Calculated properties

| crystal | space group | system | theory | bulk modulus [GPa] |
|---|---|---|---|---|
| CdSiN2 | R3m | - | PET-OMat-S+D3(BJ) (machine-learned potential) | 145 |
| ordered Si0.5Ge0.5 | R-3m, No. 166 | - | MACE-MPA-0 (machine-learned potential) | 78 |
| GaAlPSb | Pmm2, No. 25 | in the GaAlAsSb lattice | DFT (PBEsol) | 50 |
| ordered GaP0.75As0.25 | I-42m, No. 121 | - | DFT-LDA | 86 |
| Cs2BiSbTe4 | C2/m, No. 12 | - | PET-MAD-S 1.6 (machine-learned potential) | 25 |
| antifluorite Li2Se | - | - | PET-OMAD-S+D3(BJ) (machine-learned potential) | 37 |
| infinite-layer CaFeO2 | P4/mmm, No. 123 | - | PET-OMat-S (machine-learned potential) | 99 |
| MgZnAl4O8 | F-43m, No. 216 | - | DFT (PBE) | 185 |
| ordered MgS0.8Te0.2 | R3m, No. 160 | - | PET-MAD-S 1.6 (machine-learned potential) | 52 |
| ordered HgSe0.5Te0.5 | P3m1, No. 156 | in the Cd2SeTe lattice | Stillinger-Weber (force field) | 47 |
| elpasolite Cs2NaLaCl6 | Fm-3m, No. 225 | - | PET-MAD-S 1.6 (machine-learned potential) | 20 |
| Ca3Cu3SbPAs | P-6, No. 174 | - | MACE-MPA-0 (machine-learned potential) | 61 |